According to r2SCAN+rVV10, EuAg2GeSe4 (No. 23) has a mean Bader basin volume (Ag) of 21.1 Å³, a mean Bader basin volume (Eu) of 21.8 Å³, a mean Bader basin volume (Ge) of 14.8 Å³ and a mean Bader basin volume (Se) of 29.5 Å³. At the r2SCAN+rVV10 level, C22H24La2O16 (P-1) shows a mean Bader basin volume (La) of 17.7 Å³, a mean Bader basin volume (H) of 5.2 Å³, a mean Bader basin volume (C) of 9.0 Å³ and a mean Bader basin volume (O) of 16.5 Å³. According to r2SCAN, TaCo3In2 (No. 123) has a mean Bader basin volume (Ta) of 13.8 Å³, a mean Bader basin volume (Co) of 14.0 Å³ and a mean Bader basin volume (In) of 16.8 Å³. At the r2SCAN+rVV10 level, Rb2MnNp2Te6 (No. 12) shows a mean Bader basin volume (Rb) of 30.7 Å³, a mean Bader basin volume (Mn) of 14.2 Å³, a mean Bader basin volume (Np) of 22.9 Å³ and a mean Bader basin volume (Te) of 47.3 Å³.